Computed values

compound & symmetry & case & functional & remark & result \\
\hline
rhombohedral Sr₂Zr₇O₁₆ & R3̄, rhombohedral & - & r2SCAN+rVV10 & - & maximum acousto-optic figure of merit M2 for longitudinal waves 0.31 10⁻¹⁵ s³/kg; max. Brillouin FOM (n⁷p²/ρv) 32.2 10⁻⁹ m² s/kg; pressure derivative of the average refractive index (dn/dP) 0.21 10⁻³ per GPa; maximum stress-optic coefficient 4.43 per TPa \\
monoclinic Ga₂Te₅ & C2/m, monoclinic & (101̄) face & r2SCAN+rVV10 & - & specific surface energy 0.22 J/m2 \\
triclinic K₅Li₃Ti₈O₈(AsO₄)₈ & P1, triclinic & (012) face & r2SCAN & may be polar & specific surface energy 0.84 J/m2 \\
orthorhombic InSbSe & Pnma, orthorhombic & - & r2SCAN+rVV10 & - & density 5.57 g/cm³; energy above the lowest-energy combination of other phases 14 meV per atom; atomization energy per atom 3.14 eV per atom \\
triclinic Cu₃MgV₄O₁₄ & P1, triclinic & temperature: 300 & Boltzmann equation in PBEsol & - & average fractional linewidth Γ/ω at T = 300 K from the phonon BTE with PBEsol force constants 4.60 %; relative contribution of phonon coherences to the lattice thermal conductivity at 300 K (BTE, PBEsol) 37.86 % \\
orthorhombic BaCuScS₃ & Cmcm, orthorhombic & - & r2SCAN & - & average volume per atom 21.4 Å³/atom \\
stannite CuZn₂InS₄ & - & - & Boltzmann equation in r2SCAN+rVV10 & - & off-diagonal share of the lattice thermal conductivity at 300 K from r2SCAN Boltzmann transport 1.26 %; r2SCAN Boltzmann-transport lattice thermal conductivity anisotropy (highest/lowest direction) at 300 K 1.03; minimum principal component of κph(300 K) from the BTE at the r²SCAN level 14.15 W/(m K); average phonon linewidth-to-frequency ratio at 300 K from the Boltzmann transport equation with r2SCAN 1.26 %; average lattice thermal conductivity at 300 K from the Boltzmann transport equation with r2SCAN 14.42 W/(m K) \\
MgGeAs2 & I-42d & - & ensemble Monte Carlo (on r2SCAN's valleys corrected by HSE06) & - & drop in electron drift velocity from its peak to its value at twice the peak field at 600 K 28 %; peak electron drift velocity at 600 K 0.525 10⁷ cm/s; E-field to attain 90% of max. electron velocity (600 K) 6.1 kV/cm; μe along the field (Monte Carlo, 600 K) 1000 cm²/Vs; field strength at which the electron velocity peaks at 600 K 9.0 kV/cm; electron ⟨E⟩ at 100 kV/cm, 600 K 0.397 eV \\